Task: estimate the r2SCAN+rVV10 result for AsI (space group C2/m, monoclinic).
Answer: first-neighbor distance r(As–As) 2.53 Å and minimum arsenic–iodine bond distance d_min 2.85 Å

Q: What does r2SCAN+rVV10 give for Cs₂CN₂ (space group Immm, orthorhombic)?
A: The average Bader charge of Cs is 0.83 e, the average Bader charge of C is 1.54 e and the average Bader charge of N is -1.60 e.

Task: estimate the r²SCAN result for MnFeZn₂ (space group I4/mmm, tetragonal).
Answer: ε1 at 633 nm -2.9 and imaginary part of the relative permittivity at 633 nm 15

Q: What does r²SCAN give for Sc₃Ir₄Al₈ (space group Fm-3m, cubic)?
A: The ħω_p is 2.20 eV, the square root of the mean-square Fermi velocity is 2.54 ×10⁵ m/s and the ρλ is 28.1 ×10⁻¹⁶ Ω m².

Q: What does r²SCAN give for IrAsP (space group P2₁/c, monoclinic)?
A: The density of states effective mass for electrons is 1.1 mₑ, the effective density of states in the conduction band at 300 K is 3e+19 cm⁻³, the energy separation to the next conduction band is 0.71 eV, the effective mass (holes) is 0.37 mₑ, the DOS effective mass m*_DOS (holes) is 1.1 mₑ and the effective density of states in the valence band at 300 K is 3.1e+19 cm⁻³.

Task: estimate the r²SCAN result for Zn₃Al₂ (space group R-3m, rhombohedral).
Answer: average Bader charge of Zn -0.12 e and average Bader charge of Al 0.17 e

Task: estimate the r²SCAN result for MgAl₆O₁₀ (space group Cm, monoclinic).
Answer: stiffness coefficient c11 392 GPa, stiffness coefficient c12 130 GPa, stiffness coefficient c13 99.7 GPa, stiffness coefficient c22 407 GPa, stiffness coefficient c23 100 GPa and stiffness coefficient c33 405 GPa

Q: What does r2SCAN+U give for CdCo(AsO₄)(OH) (space group Pnma, orthorhombic)?
A: The shear modulus G is 40.7 GPa, the modulus of elasticity is 107 GPa, the lateral contraction ratio ν is 0.32, the density is 5.41 g/cc, the bulk modulus (K) is 93.0 GPa and the universal anisotropy index (5G_V/GR + KV/KR − 6) is 0.62.

Task: estimate the HSE result for calcite-type cadmium(II) carbonate.
Answer: computed bandgap energy 4.74 eV

Task: estimate the r²SCAN result for Ti₂Co₄GaGe (space group R-3m, rhombohedral).
Answer: Ti 3d projected DOS at the Fermi level (states/eV per Ti atom) 0.46, Co 3d projected DOS at the Fermi level (states/eV per Co atom) 0.28, Ga 4s projected DOS at the Fermi level (states/eV per Ga atom) 0.011, Ga 4p projected DOS at the Fermi level (states/eV per Ga atom) 0.23, Ge 4s projected DOS at the Fermi level (states/eV per Ge atom) 0.014 and Ge 4p projected DOS at the Fermi level (states/eV per Ge atom) 0.15

Task: estimate the r²SCAN result for Zr3Rh2IrAl3 (space group P-62m).
Answer: minimum iridium–aluminum bond distance d_min 2.54 Å, minimum rhodium–aluminum bond distance d_min 2.67 Å and minimum zirconium–rhodium bond distance d_min 2.80 Å

Task: estimate the r²SCAN result for CaCu₄Ga (space group P-6m2, hexagonal).
Answer: average volume per atom 15.3 Å³/atom

Task: estimate the r2SCAN+rVV10 result for La₆CSe₃S₂ (space group C2/m, monoclinic).
Answer: stiffness coefficient c11 137 GPa, stiffness coefficient c12 43.3 GPa, stiffness coefficient c13 62.0 GPa, stiffness coefficient c22 137 GPa, stiffness coefficient c23 61.6 GPa and stiffness coefficient c33 121 GPa

Q: What does HSE give for C₃₂H₂₈N₁₀O₄S₂ (space group P-1, triclinic)?
A: The computed bandgap energy is 2.84 eV.

Q: What does r²SCAN give for Ti₂NbFe₃ (space group P4/mmm, tetragonal)?
A: The interband imaginary permittivity ε″ at 0.5 eV is 49, the interband imaginary permittivity ε″ at 0.75 eV is 32, the interband imaginary permittivity ε″ at 1 eV is 28, the interband imaginary permittivity ε″ at 1.25 eV is 27, the interband imaginary permittivity ε″ at 1.5 eV is 24 and the interband imaginary permittivity ε″ at 2 eV is 20.

Task: estimate the r²SCAN result for NiCuGa₆ (space group Cmmm, orthorhombic).
Answer: mean Bader basin volume V_Bader of Ni 13.2 Å³, mean Bader basin volume V_Bader of Cu 13.2 Å³ and mean Bader basin volume V_Bader of Ga 17.0 Å³